Computed values

| formula | system | functional | remark | result |
|---|---|---|---|---|
| amorphous Si3N4 with 4.3 NH2 and 4.3 NH per nm² | etch step (*N)3Si(NH2) + H2O(g) → (*N)3Si(OH) + NH3(g) (H2O replacing NH2), at the Si that starts bonded to N at 1.73, N at 1.73, N at 1.79 and N at 1.79 Å, whose 1.73 Å bond breaks, 1.16 nm² cell | transition-state theory on HSE06-D3(BJ)//r2SCAN+rVV10 | r2SCAN+rVV10 missed its lab check on barriers; its edge-sharing tetrahedra may be unusually reactive; one patch of a glass that a learned potential made; one site of one small amorphous model; the surface is metastable, as it has a lower form | base-10 logarithm of the reaction rate in s⁻¹ per unoccupied site, starting from the gaseous reactant at 1 Torr and 250 °C -5.0; base-10 logarithm of the reaction rate in s⁻¹ per unoccupied site, starting from the gaseous reactant at 1 Torr and 600 °C -2.4; log10 of the rate constant in s⁻¹ for passage from the adsorbed state through the TS at 25 °C -10.9; log10 of the rate constant in s⁻¹ for passage from the adsorbed state through the TS at 250 °C -1.0; log10 of the rate constant in s⁻¹ for passage from the adsorbed state through the TS at 600 °C 4.2 |
| α-cristobalite SiO2(101) with 4.9 single silanols per nm² | reaction O-Mg(C5H5)* + NH3 → O-Mg(NH2)* + CpH (co-reactant's ligand exchange; following O-H* + MgCp2 → O-Mg(C5H5)* + CpH; the grafted Mg is bonded to one O and one OH of the surface), 1.63 nm² cell | transition-state theory on rev-vdW-DF2//r2SCAN+rVV10 | r2SCAN+rVV10 missed its lab check on barriers | log₁₀ of the rate of crossing the barrier from the gas, per free site, in s⁻¹, at p = 1 Torr and T = 200 °C 0.1; log₁₀ of the rate of crossing the barrier from the gas, per free site, in s⁻¹, at p = 1 Torr and T = 300 °C 0.5; log₁₀ of the rate of crossing the barrier from the gas, per free site, in s⁻¹, at p = 1 Torr and T = 400 °C 0.7; common logarithm of the rate constant in s⁻¹ for the adsorbed reactant to cross the barrier at 100 °C -2.4; common logarithm of the rate constant in s⁻¹ for the adsorbed reactant to cross the barrier at 200 °C 0.8; common logarithm of the rate constant in s⁻¹ for the adsorbed reactant to cross the barrier at 300 °C 2.9 |
| H-terminated Si(111) (one H per surface Si atom) | etch step (*Si)SiBr3 + HCl(g) → *SiH + SiBr3Cl(g) (HCl breaking the last Si-Si back bond), 1.15 nm² cell | transition-state theory on rev-vdW-DF2//r2SCAN+rVV10 | r2SCAN+rVV10 missed its lab check on barriers | base-10 logarithm of the reaction rate in s⁻¹ per unoccupied site, starting from the gaseous reactant at 1 Torr and 25 °C -27.6; base-10 logarithm of the reaction rate in s⁻¹ per unoccupied site, starting from the gaseous reactant at 1 Torr and 250 °C -14.5; base-10 logarithm of the reaction rate in s⁻¹ per unoccupied site, starting from the gaseous reactant at 1 Torr and 600 °C -7.5; log10 of the rate constant in s⁻¹ for passage from the adsorbed state through the TS at 25 °C -21.9; log10 of the rate constant in s⁻¹ for passage from the adsorbed state through the TS at 250 °C -7.6 |
| adsorbate-free Si(001)-(2×1) with one Sb atom immediately below the reaction site | reaction GeH4(g) → GeH3* + H* (dissociative adsorption) at the two atoms of one dimer (bare Si and bare Si), 2.36 nm² cell | transition-state theory on r2SCAN+rVV10 | this method missed its lab check on barriers; a barrierless path may exist | log₁₀ of the rate of crossing the barrier from the gas, per free site, in s⁻¹, at p = 1 Torr and T = 400 °C 2.8; log₁₀ of the rate of crossing the barrier from the gas, per free site, in s⁻¹, at p = 1 Torr and T = 600 °C 2.8; log₁₀ of the rate of crossing the barrier from the gas, per free site, in s⁻¹, at p = 1 Torr and T = 800 °C 2.9; log₁₀ of the rate of crossing the barrier from the gas, per free site, in s⁻¹, at p = 1 Torr and T = 1000 °C 3.0; common logarithm of the rate constant in s⁻¹ for the adsorbed reactant to cross the barrier at 400 °C 9.4; common logarithm of the rate constant in s⁻¹ for the adsorbed reactant to cross the barrier at 600 °C 10.0 |
| clean GaAs(001) with the c(4×4)β reconstruction | reaction H2O(g) → OH* + H* (dissociative adsorption) at the two atoms of one dimer (bare As and bare As), the dimer is the middle one of its block, 1.28 nm² cell | transition-state theory on HSE06-D3(BJ)//r2SCAN+rVV10 | r2SCAN+rVV10 missed its lab check on barriers | log₁₀ of the rate of crossing the barrier from the gas, per free site, in s⁻¹, at p = 1 Torr and T = 400 °C -11.8; log₁₀ of the rate of crossing the barrier from the gas, per free site, in s⁻¹, at p = 1 Torr and T = 550 °C -9.1; log₁₀ of the rate of crossing the barrier from the gas, per free site, in s⁻¹, at p = 1 Torr and T = 700 °C -7.1; common logarithm of the rate constant in s⁻¹ for the adsorbed reactant to cross the barrier at 400 °C -4.9; common logarithm of the rate constant in s⁻¹ for the adsorbed reactant to cross the barrier at 550 °C -2.0 |
| a-Al2O3 (7.2 F/nm²) | etch step HBr(g) → Br (on 1 Al) + H (on 1 O) (HBr splitting its H-Br bond, starting over Al and O), 1.11 nm² cell | transition-state theory on r2SCAN+rVV10 | not checked against measurements; a lower path may exist; a surface atom is also pulled from its site; one patch of a glass that a learned potential made; the surface is metastable, as it has a lower form | base-10 logarithm of the reaction rate in s⁻¹ per unoccupied site, starting from the gaseous reactant at 1 Torr and 600 °C 4.3; log10 of the rate constant in s⁻¹ for passage from the adsorbed state through the TS at 25 °C 7.1; log10 of the rate constant in s⁻¹ for passage from the adsorbed state through the TS at 250 °C 9.6; log10 of the rate constant in s⁻¹ for passage from the adsorbed state through the TS at 600 °C 11.0 |
| (2×1) phase of H-covered Si(001) | reaction GeH4(g) + H* → GeH3* + H2(g) (exchange with a surface group; the molecule's Ge atom gives one of its own H atoms to the leaving group, and takes the surface's) at a surface Ge atom next to Si, 2.36 nm² cell | transition-state theory on RPBE//r2SCAN+rVV10 | not checked against measurements | log₁₀ of the rate of crossing the barrier from the gas, per free site, in s⁻¹, at p = 1 Torr and T = 400 °C -11.5; log₁₀ of the rate of crossing the barrier from the gas, per free site, in s⁻¹, at p = 1 Torr and T = 600 °C -7.6; log₁₀ of the rate of crossing the barrier from the gas, per free site, in s⁻¹, at p = 1 Torr and T = 800 °C -5.2; log₁₀ of the rate of crossing the barrier from the gas, per free site, in s⁻¹, at p = 1 Torr and T = 1000 °C -3.4 |
| clean strained-Ge (001) surface (2×1, −3.0% in-plane strain) | reaction Si2H6(g) → Si2H5* + H* (dissociative adsorption) at the two atoms of one dimer (bare Ge and bare Ge), 2.41 nm² cell | transition-state theory on rev-vdW-DF2//r2SCAN+rVV10 | r2SCAN+rVV10 missed its lab check on barriers | log₁₀ of the rate of crossing the barrier from the gas, per free site, in s⁻¹, at p = 1 Torr and T = 300 °C -0.2; log₁₀ of the rate of crossing the barrier from the gas, per free site, in s⁻¹, at p = 1 Torr and T = 400 °C 0.1; log₁₀ of the rate of crossing the barrier from the gas, per free site, in s⁻¹, at p = 1 Torr and T = 500 °C 0.3; common logarithm of the rate constant in s⁻¹ for the adsorbed reactant to cross the barrier at 300 °C 7.9; common logarithm of the rate constant in s⁻¹ for the adsorbed reactant to cross the barrier at 400 °C 8.6; common logarithm of the rate constant in s⁻¹ for the adsorbed reactant to cross the barrier at 500 °C 9.1 |
| otherwise H-terminated Si(001)-(2×1) | reaction Si2H6(g) → SiH3* + SiH3* (dissociative adsorption; SiH3 goes to the P atom and SiH3 to the Si atom) at the two atoms of one dimer (bare Si and bare P), 2.36 nm² cell | transition-state theory on RPBE//r2SCAN+rVV10 | r2SCAN+rVV10 missed its lab check on barriers | log₁₀ of the rate of crossing the barrier from the gas, per free site, in s⁻¹, at p = 1 Torr and T = 400 °C -3.5; log₁₀ of the rate of crossing the barrier from the gas, per free site, in s⁻¹, at p = 1 Torr and T = 600 °C -2.0; log₁₀ of the rate of crossing the barrier from the gas, per free site, in s⁻¹, at p = 1 Torr and T = 800 °C -1.1; log₁₀ of the rate of crossing the barrier from the gas, per free site, in s⁻¹, at p = 1 Torr and T = 1000 °C -0.4 |
| clean (001) surface of silicon with 2×1 periodicity | reaction Si2H6(g) → Si2H5* + H* (dissociative adsorption; Si2H5 goes to the Ga atom and H to the Si atom) at the two atoms of one dimer (bare Si and bare Ga), 2.36 nm² cell | transition-state theory on rev-vdW-DF2//r2SCAN+rVV10 | r2SCAN+rVV10 missed its lab check on barriers; one fragment hasn't reached its own site | log₁₀ of the rate of crossing the barrier from the gas, per free site, in s⁻¹, at p = 1 Torr and T = 400 °C 2.5; log₁₀ of the rate of crossing the barrier from the gas, per free site, in s⁻¹, at p = 1 Torr and T = 600 °C 2.5; log₁₀ of the rate of crossing the barrier from the gas, per free site, in s⁻¹, at p = 1 Torr and T = 800 °C 2.5; log₁₀ of the rate of crossing the barrier from the gas, per free site, in s⁻¹, at p = 1 Torr and T = 1000 °C 2.5; common logarithm of the rate constant in s⁻¹ for the adsorbed reactant to cross the barrier at 400 °C 9.0; common logarithm of the rate constant in s⁻¹ for the adsorbed reactant to cross the barrier at 600 °C 9.7 |
| monolayer MoS2, with one top S in 16 missing | etch step CHF3(g) → CHF2 (on 1 S) + F (on 2 Mo) (CHF3 breaking its C-F bond), 1.40 nm² cell | transition-state theory on rev-vdW-DF2//r2SCAN+rVV10 | not checked against measurements; its electronic state is in doubt | log10 of the rate per vacant site in s⁻¹ for barrier crossing from the gas phase, 1 Torr and 25 °C -19.0; log10 of the rate per vacant site in s⁻¹ for barrier crossing from the gas phase, 1 Torr and 250 °C -9.7; log10 of the rate per vacant site in s⁻¹ for barrier crossing from the gas phase, 1 Torr and 600 °C -4.5; lg(k/s⁻¹) at 25 °C, reactant already adsorbed -11.7; lg(k/s⁻¹) at 250 °C, reactant already adsorbed -1.4 |
| clean InP(110) | reaction AsH3(g) → AsH2* + H* (dissociative adsorption; AsH2 goes to the In atom and H to the P atom) at two bonded surface atoms (bare In and bare P), 1.47 nm² cell | transition-state theory on RPBE//r2SCAN+rVV10 | r2SCAN+rVV10 missed its lab check on barriers | base-10 logarithm of the forward reaction rate (s⁻¹ per vacant site) for the gaseous reactant at 1 Torr and 400 °C -4.4; base-10 logarithm of the forward reaction rate (s⁻¹ per vacant site) for the gaseous reactant at 1 Torr and 550 °C -3.0; base-10 logarithm of the forward reaction rate (s⁻¹ per vacant site) for the gaseous reactant at 1 Torr and 700 °C -2.1 |